DFT results

* TcCd8Zn7Si16P32 [C2]: DFT (r2SCAN) density 3.75 g/cm³, energy above competing phases 49 meV/atom, cohesive energy 3.56 eV/atom
* Ca2RuO4 [Pbca]: DFT (r2SCAN) density 4.56 g/cm³, energy above competing phases 21 meV/atom, cohesive energy 5.50 eV/atom
* Y15ScAu16 [Fm-3m]: DFT (r2SCAN) density 10.29 g/cm³, energy above competing phases 42 meV/atom, cohesive energy 4.68 eV/atom, states at Fermi level 0.49 per eV per atom
* AuAsI [P-1]: r2SCAN+rVV10 density 7.31 g/cm³, energy above competing phases 32 meV/atom, cohesive energy 2.84 eV/atom
* NaMgSb [P4/nmm]: DFT (r2SCAN) density 3.43 g/cm³, energy above competing phases -119 meV/atom, cohesive energy 2.44 eV/atom
* InNb3O9 [C2/c]: r2SCAN+rVV10 density 3.97 g/cm³, energy above competing phases 208 meV/atom, cohesive energy 6.29 eV/atom
* BaAuSb [P63/mmc]: DFT (r2SCAN) density 8.06 g/cm³, energy above competing phases -127 meV/atom, cohesive energy 3.75 eV/atom, states at Fermi level 0.03 per eV per atom
* Ag2MgGeO4 [I-4]: r2SCAN+rVV10 density 5.77 g/cm³, energy above competing phases 57 meV/atom, cohesive energy 4.46 eV/atom
* TcSi7O16 [P1]: DFT (r2SCAN) density 2.47 g/cm³, energy above competing phases 141 meV/atom, cohesive energy 6.23 eV/atom
* TaFeB3 [Cmcm]: DFT (r2SCAN) density 10.22 g/cm³, energy above competing phases 37 meV/atom, cohesive energy 6.77 eV/atom, states at Fermi level 0.29 per eV per atom
* La5Ru19P12 [P-62m]: DFT (r2SCAN) density 8.92 g/cm³, energy above competing phases 4 meV/atom, cohesive energy 5.89 eV/atom, states at Fermi level 0.48 per eV per atom
* Sc8Ti9TaB36 [R-3m]: DFT (r2SCAN) density 4.57 g/cm³, energy above competing phases 2 meV/atom, cohesive energy 6.67 eV/atom, states at Fermi level 0.21 per eV per atom